We ran r2SCAN+rVV10 on SnRhS4 [No. 10] and found that its exfoliation energy is 27.6 meV/Å², its exfoliation energy is 105 meV/atom, its exfoliation energy from a better stacking is 32.6 meV/Å², its layer states at Fermi level is 0.57 per eV per atom and its layer work function is 6.67 eV.

When Bi2Ni3 [No. 164] is calculated with r2SCAN+rVV10, the exfoliation energy is 37.1 meV/Å², the exfoliation energy is 103 meV/atom, the exfoliation energy from a better stacking is 40.5 meV/Å², the layer states at Fermi level is 0.61 per eV per atom and the layer work function is 3.64 eV.

We ran r2SCAN+rVV10 on NbSe2Br2 [No. 12] and found that its exfoliation energy is 15.4 meV/Å², its exfoliation energy is 60 meV/atom, its layer ionisation energy is 5.54 eV and its layer electron affinity is 4.15 eV.

When Ge3AsP2 [No. 12] is calculated with r2SCAN+rVV10, the exfoliation energy is 18.4 meV/Å², the exfoliation energy is 61 meV/atom, the layer ionisation energy is 5.77 eV and the layer electron affinity is 3.88 eV.

We ran r2SCAN+rVV10 on MgC2S2O6F6 [No. 148] and found that its exfoliation energy is 10.1 meV/Å², its exfoliation energy is 13 meV/atom, its layer ionisation energy is 8.33 eV and its layer electron affinity is 0.60 eV.

When Pu2TeCl2 [R-3m] is calculated with r2SCAN+rVV10, the exfoliation energy is 14.3 meV/Å², the exfoliation energy is 45 meV/atom, the exfoliation energy from a better stacking is 18.5 meV/Å², the layer work function is 3.42 eV and the layer thickness between outermost nuclei is 6.77 Å.

When MnSeF [No. 156] is calculated with r2SCAN+rVV10, the exfoliation energy is 17.9 meV/Å², the exfoliation energy is 59 meV/atom, the exfoliation energy from a better stacking is 19.6 meV/Å² and the layer states at Fermi level is 0.33 per eV per atom.

When VMnSe4 [No. 10] is calculated with r2SCAN+rVV10, the exfoliation energy is 22.4 meV/Å², the exfoliation energy is 80 meV/atom, the exfoliation energy from a better stacking is 22.9 meV/Å², the layer states at Fermi level is 0.23 per eV per atom and the layer work function is 5.57 eV.

We ran r2SCAN+rVV10 on ordered Zr0.5Ti0.5Se2 [No. 10] and found that its exfoliation energy is 20.2 meV/Å², its exfoliation energy is 79 meV/atom, its layer ionisation energy is 5.63 eV and its layer electron affinity is 5.46 eV.

When Bi2Te3 [No. 160] is calculated with r2SCAN+rVV10, the exfoliation energy is 18.6 meV/Å², the exfoliation energy is 61 meV/atom and the layer ionisation energy is 5.56 eV.

When In3S4 [No. 166] is calculated with r2SCAN+rVV10, the exfoliation energy is 17.6 meV/Å², the exfoliation energy is 32 meV/atom, the exfoliation energy from a better stacking is 18.3 meV/Å², the layer states at Fermi level is 0.14 per eV per atom and the layer work function is 5.25 eV.

When RuSrB [No. 129] is calculated with r2SCAN+rVV10, the exfoliation energy is 60.7 meV/Å², the exfoliation energy is 164 meV/atom, the layer states at Fermi level is 0.66 per eV per atom, the layer work function is 3.29 eV and the layer thickness between outermost nuclei is 4.74 Å.

We ran r2SCAN+rVV10 on PdNaCl4 [No. 14] and found that its exfoliation energy is 13.7 meV/Å², its exfoliation energy is 57 meV/atom, its layer ionisation energy is 7.30 eV and its layer electron affinity is 6.28 eV.

When ZrInS2 [No. 156] is calculated with r2SCAN+rVV10, the exfoliation energy is 35.4 meV/Å², the exfoliation energy is 98 meV/atom, the exfoliation energy from a better stacking is 37.7 meV/Å², the layer states at Fermi level is 0.43 per eV per atom and the layer step in vacuum level is 1.69 eV.

We ran r2SCAN+rVV10 on C14H12CdN6O2S2 [No. 14] and found that its exfoliation energy is 27.1 meV/Å², its exfoliation energy is 28 meV/atom, its exfoliation energy without relaxing the layer is 38.2 meV/Å² and its layer ionisation energy is 6.36 eV.

We ran r2SCAN+rVV10 on ZrSeSBr2 [No. 2] and found that its exfoliation energy is 13.9 meV/Å², its exfoliation energy is 58 meV/atom, its layer ionisation energy is 6.21 eV and its layer electron affinity is 4.35 eV.

When Nb2CaF12 [No. 5] is calculated with r2SCAN+rVV10, the exfoliation energy is 13.4 meV/Å², the exfoliation energy is 20 meV/atom, the exfoliation energy from a better stacking is 13.9 meV/Å² and the layer ionisation energy is 10.92 eV.

We ran r2SCAN+rVV10 on LaSbOTe2 [No. 129] and found that its exfoliation energy is 28.7 meV/Å², its exfoliation energy is 52 meV/atom, its layer work function is 4.83 eV, its layer thickness between outermost nuclei is 12.45 Å and its layer strain when freed is -0.2 %.

We ran r2SCAN+U+rVV10 on MoCoTeO6 [No. 18] and found that its exfoliation energy is 34.0 meV/Å², its exfoliation energy is 50 meV/atom and its layer ionisation energy is 7.55 eV.

When MnH10C8O12 [No. 2] is calculated with r2SCAN+U+rVV10, the exfoliation energy is 29.6 meV/Å², the exfoliation energy is 92 meV/atom, the exfoliation energy without relaxing the layer is 39.6 meV/Å² and the layer ionisation energy is 5.27 eV.

We ran r2SCAN+rVV10 on C9H10NO9Sm [P-1] (remark: 4f levels left out) and found that its exfoliation energy is 42.3 meV/Å², its exfoliation energy is 43 meV/atom, its layer ionisation energy is 5.02 eV and its layer electron affinity is 1.86 eV.

When HfSe2 [No. 166] is calculated with r2SCAN+rVV10, the exfoliation energy is 16.6 meV/Å², the exfoliation energy is 67 meV/atom and the exfoliation energy from a better stacking is 18.7 meV/Å².

We ran r2SCAN+rVV10 on CdClF [No. 166] and found that its exfoliation energy is 12.8 meV/Å², its exfoliation energy is 27 meV/atom, its exfoliation energy from a better stacking is 13.2 meV/Å², its layer ionisation energy is 8.51 eV and its layer electron affinity is 4.59 eV.

When Ti2VS6 [P-1] is calculated with r2SCAN+rVV10, the exfoliation energy is 22.0 meV/Å², the exfoliation energy is 72 meV/atom, the exfoliation energy from a better stacking is 22.2 meV/Å² and the layer ionisation energy is 6.05 eV.

We ran r2SCAN+rVV10 on CuTe [No. 59] and found that its exfoliation energy is 21.2 meV/Å², its exfoliation energy is 68 meV/atom, its layer states at Fermi level is 0.31 per eV per atom, its layer work function is 4.66 eV and its layer thickness between outermost nuclei is 3.82 Å.

When NaCl·H2O [No. 51] is calculated with r2SCAN+rVV10, the exfoliation energy is 53.1 meV/Å², the exfoliation energy is 138 meV/atom, the layer ionisation energy is 5.63 eV and the layer electron affinity is 1.41 eV.

We ran r2SCAN+rVV10 on MoSb [P4/nmm] and found that its exfoliation energy is 37.0 meV/Å², its exfoliation energy is 96 meV/atom, its layer states at Fermi level is 0.29 per eV per atom, its layer work function is 4.61 eV and its layer thickness between outermost nuclei is 5.10 Å.

We ran r2SCAN+rVV10 on Sb2Po2S [No. 166] and found that its exfoliation energy is 23.2 meV/Å², its exfoliation energy is 72 meV/atom and its layer ionisation energy is 4.67 eV.

When WV2S6 [No. 12] is calculated with r2SCAN+rVV10, the exfoliation energy is 23.1 meV/Å², the exfoliation energy is 69 meV/atom, the exfoliation energy from a better stacking is 24.3 meV/Å², the layer work function is 5.69 eV and the layer thickness between outermost nuclei is 3.08 Å.

When ZrGeF6 [No. 67] is calculated with r2SCAN+rVV10, the exfoliation energy is 19.4 meV/Å², the exfoliation energy is 49 meV/atom, the exfoliation energy without relaxing the layer is 25.9 meV/Å² and the layer ionisation energy is 7.39 eV.

When Sn3CaBr8 [No. 166] is calculated with r2SCAN+rVV10, the exfoliation energy is 10.8 meV/Å², the exfoliation energy is 58 meV/atom and the layer ionisation energy is 6.62 eV.

When Si2Se [No. 63] is calculated with r2SCAN+rVV10, the exfoliation energy is 18.1 meV/Å², the exfoliation energy is 42 meV/atom, the layer ionisation energy is 4.91 eV, the layer electron affinity is 4.66 eV and the layer thickness between outermost nuclei is 7.00 Å.